Computed values

Formula; Symmetry; System; Theory; Remark; Result
SrAu5; P6/mmm; (11-21) surface, ending in half a plane of Au over SrAu4; r²SCAN; -; outer atoms move out from slab middle (Au) -0.51 Å
CuAu-I ordered In0.5Ga0.5As; P-4m2; substitutional Si impurity at the Ga site adjacent to a substitutional C impurity at the As site, an ordered alloy; HSE06; C_As–Si_Ga(0) can rearrange into a lower defect; binding energy (positive if they attract) (C_As(-1) + Si_Ga(+1) → C_As–Si_Ga(0)) 0.51 eV
SrBi6O4(PO4)4; P-1; (001) surface, ending in Bi over O, from the bulk band edges; HSE06; -; electron affinity 1.68 eV
hexagonal InGaO3; -; small electron polaron; r²SCAN; no self-trapped carrier was found; trapping energy 0.00 eV